Computed values

compound & space group & system & theory & remark & result \\
\hline
NiAs-type AlAs & P63/mmc & Ni substituting for Al, 1 in 18 & DFT (r2SCAN) & - & near-Fermi-level density of states (DOS, window half-width ≈ 0.4 eV) 0.220 states/eV per atom \\
Ti₂TaB₆ (titanium tantalum boride) & P6/mmm & carbon substituting for boron (C_B), 1/18 substitution & hybrid DFT (HSE06) & - & near-Fermi-level density of states (DOS, window half-width ≈ 0.4 eV) 0.197 states/eV per atom \\
TaMo4CN4 & P3m1 & neutral N vacancy (site 3 of 4), 40-atom cell & vdW-DF3-opt2 & - & near-Fermi-level density of states (DOS, window half-width ≈ 0.4 eV) 0.377 states/eV per atom \\
ScTi2VO6 & R3 & - & DFT (PBEsol) & - & near-Fermi-level density of states (DOS, window half-width ≈ 0.4 eV) 0.466 states/eV per atom; spin polarization P close to the Fermi level -9.74 %; max. atomic spin moment m_s 1.652 μB \\
HfZrN₂ (hafnium zirconium nitride) & P6̄m2 & - & r2SCAN+SOC & - & near-Fermi-level density of states (DOS, window half-width ≈ 0.4 eV) 0.244 states/eV per atom \\
Nb₂Zr₃CN₄ & Cm & hafnium substituting for niobium (Hf_Nb) (next to 3 C and 3 N), 1/6 substitution & r2SCAN+SOC & - & near-Fermi-level density of states (DOS, window half-width ≈ 0.4 eV) 0.340 states/eV per atom \\
intermetallic WAl₅ & P6₃22 & cobalt substituting for tungsten (Co_W), doped with 12.5% cobalt & DFT-LDA & - & near-Fermi-level density of states (DOS, window half-width ≈ 0.4 eV) 0.239 states/eV per atom \\
pentacopper silicide & P6̄2m & neutral copper-site vacancy (V_Cu) (next to 9 Cu and 3 Si), simulation box of 36 atoms & DFT (r2SCAN) & - & near-Fermi-level density of states (DOS, window half-width ≈ 0.4 eV) 0.317 states/eV per atom \\
Pd₃InAs (palladium indium arsenide) & P1 & silver substituting for indium (Ag_In) (site 1 of 2), 1/6 substitution & rev-vdW-DF2 & - & near-Fermi-level density of states (DOS, window half-width ≈ 0.4 eV) 0.410 states/eV per atom \\
Pt5Ni3 & P4/mmm & - & DFT (PBEsol) & - & near-Fermi-level density of states (DOS, window half-width ≈ 0.4 eV) 1.468 states/eV per atom; spin polarization P close to the Fermi level -30.54 %; max. atomic spin moment m_s 0.779 μB \\
intermetallic VNi₂Ga & P6₃/mmc & neutral gallium-site vacancy (v_Ga), simulation box of 32 atoms & BEEF-vdW & - & near-Fermi-level density of states (DOS, window half-width ≈ 0.4 eV) 0.885 states/eV per atom \\
SrZnSi & P63/mmc & - & hybrid DFT (HSE06) & - & near-Fermi-level density of states (DOS, window half-width ≈ 0.4 eV) 0.155 states/eV per atom \\
MoTa₄SSe₉ & Cm & - & HSE06+D3(BJ) & - & near-Fermi-level density of states (DOS, window half-width ≈ 0.4 eV) 0.435 states/eV per atom \\
Co₆ZrSi₄ (cobalt zirconium silicide) & P6̄m2 & - & DFT-LDA & - & near-Fermi-level density of states (DOS, window half-width ≈ 0.4 eV) 0.656 states/eV per atom \\
ZrHf₄S₉Te & P3m1 & - & HSE06+D3(BJ) & - & near-Fermi-level density of states (DOS, window half-width ≈ 0.4 eV) 0.159 states/eV per atom \\
intermetallic Sr₅Zn₆ & C2/m & gallium substituting for zinc (Ga_Zn) (site 3 of 3), 1/18 substitution & r2SCAN+D3(BJ)-ATM & - & near-Fermi-level density of states (DOS, window half-width ≈ 0.4 eV) 0.775 states/eV per atom \\
intermetallic Ti₃Sn & Pm3̄n & cadmium substituting for tin (Cd_Sn), 1/8 substitution & DFT (r2SCAN) & - & near-Fermi-level density of states (DOS, window half-width ≈ 0.4 eV) 1.395 states/eV per atom \\
W₃TaS₃Se₅ & Pm & - & GFN1-xTB (tight binding) & - & near-Fermi-level density of states (DOS, window half-width ≈ 0.4 eV) 0.394 states/eV per atom \\
Ti₅TaC₄Si₂ & P3̄m1 & - & DFT (r2SCAN) & - & near-Fermi-level density of states (DOS, window half-width ≈ 0.4 eV) 0.308 states/eV per atom \\
intermetallic Sc₂FeCo₃ & R3̄m & gold substituting for iron (Au_Fe), 1/4 substitution & hybrid DFT (HSE06) & - & near-Fermi-level density of states (DOS, window half-width ≈ 0.4 eV) 0.409 states/eV per atom; spin polarization P close to the Fermi level -24.21 %; net spin magnetic moment per cell 19.36 μB; max. atomic spin moment m_s 2.954 μB \\
PdPt₃Ge₂ (palladium platinum germanide) & Pmc2₁ & neutral platinum-site vacancy (V_Pt) (site 3 of 3), simulation box of 24 atoms & DFT-LDA & - & near-Fermi-level density of states (DOS, window half-width ≈ 0.4 eV) 0.234 states/eV per atom \\
intermetallic Mn₄CoNi₁₅ & P4/mmm & copper substituting for manganese (Cu_Mn) (site 1 of 2), doped with 25% copper & HSEsol & - & near-Fermi-level density of states (DOS, window half-width ≈ 0.4 eV) 0.322 states/eV per atom; spin polarization P close to the Fermi level -30.71 %; net spin magnetic moment per cell 23.96 μB; max. atomic spin moment m_s 3.890 μB \\
intermetallic Pt₃In₂ & P6₃/mmc & rhenium substituting for platinum (Re_Pt), 1/24 substitution & r2SCAN+rVV10 & - & near-Fermi-level density of states (DOS, window half-width ≈ 0.4 eV) 0.291 states/eV per atom \\
intermetallic NiCu₂Al₄ & I4/mmm & neutral nickel-on-aluminum antisite (Ni_Al), simulation box of 28 atoms & DFT (PBEsol) & - & near-Fermi-level density of states (DOS, window half-width ≈ 0.4 eV) 0.328 states/eV per atom \\
IrNi₃Si₂ (iridium nickel silicide) & Pmc2₁ & - & r2SCAN+rVV10 & - & near-Fermi-level density of states (DOS, window half-width ≈ 0.4 eV) 0.289 states/eV per atom \\
intermetallic MgTiCu₄ & F4̄3m & neutral titanium-site vacancy (V_Ti), simulation box of 24 atoms & v2-sregTM & - & near-Fermi-level density of states (DOS, window half-width ≈ 0.4 eV) 0.649 states/eV per atom \\
MgRhSb (magnesium rhodium antimonide) & F4̄3m & calcium substituting for magnesium (Ca_Mg), 1/8 substitution & hybrid DFT (HSE06) & - & near-Fermi-level density of states (DOS, window half-width ≈ 0.4 eV) 0.487 states/eV per atom \\
Nb₄TeS₇ & P3m1 & - & rev-vdW-DF2 & - & near-Fermi-level density of states (DOS, window half-width ≈ 0.4 eV) 0.537 states/eV per atom; alloy formation enthalpy from the P3̄m1 parent compounds NbTe₂ and NbS₂ 6.332 meV per atom \\
YTe₂ (yttrium telluride) & P4/nmm & - & hybrid DFT (HSE06) & doubtful & near-Fermi-level density of states (DOS, window half-width ≈ 0.4 eV) 0.113 states/eV per atom \\
ZrTi2PdO & I4/mcm & neutral Zr-on-Pd antisite, 30-atom cell & vdW-DF-cx & - & near-Fermi-level density of states (DOS, window half-width ≈ 0.4 eV) 0.862 states/eV per atom \\
intermetallic Ru₃NiAl₄ & I4/mmm & neutral aluminum-site vacancy (V_Al), simulation box of 32 atoms & DFT (r2SCAN) & - & near-Fermi-level density of states (DOS, window half-width ≈ 0.4 eV) 0.577 states/eV per atom \\
TaCs₂BrCl₃I₂ & Fmm2 & - & DFT (r2SCAN) & doubtful: a missing or small moment may come from starting with too little spin, or none & near-Fermi-level density of states (DOS, window half-width ≈ 0.4 eV) 0.738 states/eV per atom \\